Dy2PtAl6Si4 (R-3m) by r²SCAN => bare Drude plasma energy 4.04 eV, minimum unscreened plasma energy over polarizations 2.04 eV, lowest bulk plasmon energy 16.17 eV, solar absorptance of an opaque sample 48 %, visible transmittance T_vis at a film thickness of 10 nm 22 %, hyperbolic spectral bandwidth Δ(ħω) 0.11 eV
TlUSbO6 (Imma) by r²SCAN => electron mass parallel to the b-axis 11 m₀, electron effective mass along [100] 20 m₀
ZrSnS3 (P2_1/m) by r2SCAN+rVV10 => effective mass of electrons 0.92 m₀
rhombohedral perovskite LaCoO3 by r2SCAN+U => n(O 2p) per atom summed over filled states 4.9, DOS-weighted average of E − E_VBM over occupied O 2p states -2.41 eV
Na2HgTe2 (Ibam) by r2SCAN+rVV10 => average Bader volume of Na 10.7 Å3, average Bader volume of Hg 26.8 Å3, average Bader volume of Te 52.1 Å3
NbMn2B4 (Immm) by r²SCAN => density of states at the Fermi energy 0.25 per eV per atom
Sc6BiP2S3 (C2/m) by r²SCAN => average Bader volume of Sc 11.1 Å3, average Bader volume of Bi 34.2 Å3, average Bader volume of P 27.8 Å3, average Bader volume of S 26.5 Å3
Pd5AgAl6 (P2/m) by r²SCAN => volume-normalised absorption cross-section of a small spherical particle in water over 400–700 nm 29 μm²/μm³, volume-normalised absorption cross-section of a small spherical particle in water over 700–1350 nm 1.5 μm²/μm³
RhBi2 (Pnnm) by r2SCAN+rVV10 => mean interband ε″ (800–2500 nm) 25
Ba3Zn6Si4TeO20 (C2/m) by HSE06 => calculated VBM–CBM gap 4.71 eV; vs measured: Ba3Zn6Si4TeO20 (monoclinic): band gap 4.4 eV
Ti3PdN (Imma) by r²SCAN => reflectance at a wavelength of 450 nm 48 %, reflectance at a wavelength of 550 nm 49 %, reflectance at a wavelength of 633 nm 52 %, reflectance at a wavelength of 650 nm 52 %
BaAg(SeO3)2 (C2/c) by r²SCAN => MFA critical temperature Tc 112 K, Weiss temperature θW -114 K, width of the magnon spectrum 58 meV, highest magnon speed 48 km/s